monoclinic Cd3S2Te (space group Cc) was studied in DFT-HSE06, where its ρ equals 5.143 g/cm3, its average nearest-neighbor distance equals 2.597 Å, its lattice parameter a equals 7.475 Å, its lattice parameter b equals 12.97 Å, its unit cell dimension c equals 7.464 Å and its lattice parameter β (conventional cell) equals 109.3 °. AgSbSe (space group Pnma) (+1.6% uniaxial strain along [001]) was studied in DFT-HSE06, where its lattice parameter a equals 12.85 Å, its lattice parameter b equals 4.298 Å, its unit cell dimension c equals 6.480 Å, its ρ equals 5.727 g/cm3, its average nearest-neighbor distance equals 2.588 Å and its minimum first-shell coordination distance d_min of Sb equals 2.552 Å.